## InNiSb (F-43m, #216)
r2SCAN+rVV10 results
bulk modulus B_0: 99 GPa

## Ir2Hf3Y (Fmm2, #42)
r2SCAN meta-GGA results
phonon-limited resistivity at 300 K along the most conductive direction (r2SCAN): 65.44 micro-ohm cm
ratio of the largest to the smallest principal resistivity calculated with r2SCAN: 1.83
phonon contribution to the resistivity at 77 K (Ziman formula, r2SCAN meta-GGA): 17.57 micro-ohm cm
temperature coefficient of the phonon-limited resistivity at 300 K: 0.346 % per K
τ_Drude (300 K, r2SCAN): 8.3 fs
unscreened plasma frequency ω_p from the r²SCAN functional: 2.59 eV

## ordered ZnSe0.25S0.75 (P-43m, #215)
r2SCAN meta-GGA results
lattice contribution to the thermal conductivity at 300 K, maximized over direction (Boltzmann equation, r2SCAN functional): 21.05 W/(m·K)

## La6CoHg2 (Amm2), (021) surface, no spin
r2SCAN meta-GGA results
surface energy γ: 0.80 J/m²

## chalcopyrite-type LiPN2, (101) slab
r2SCAN meta-GGA results
remark: may be polar
surface energy γ: 2.41 J/m²

## Pt3ZnO6 (Cmmm, #65)
r2SCAN+rVV10 results
atomic volume: 11.1 Å³/atom

## W2AlSi3 (P4mm)
r2SCAN meta-GGA results
v_F (rms): 4.57 10⁵ m/s

## La4Si2I3 (P-3m1, #164)
r2SCAN+rVV10 results
shear modulus μ: 16 GPa
modulus of elasticity: 40 GPa